When the (013) face of niobium nickel silicide NbNiSi (#62) (spin polarization neglected) is calculated with r²SCAN, the work function is 4.4 eV.
We ran r²SCAN+rVV10 on the (110) face of sodium mercury germanide Na$_{2}$HgGe (#63) and found that its work function is 2.9 eV.
When the (010) surface of TaRhCu (Cmcm) is calculated with r²SCAN, the work function is 4.9 eV.
We ran r²SCAN on the (130) face of calcium phosphide Ca$_{5}$P$_{3}$ (#12) and found that its work function is 2.7 eV.